[DFT (PBE)] Cd₂Zn₂SeTe₃ (space group Pmm2, orthorhombic): calculated widest gap near the Fermi level = 0.590 eV, calculated gap between filled and empty levels = 0.590 eV
[DFT (PBEsol)] HfTiGeSi₃ (1 0 0) surface (space group C2, monoclinic), 6.4 Å slab: surface energy = 1.9 J/m2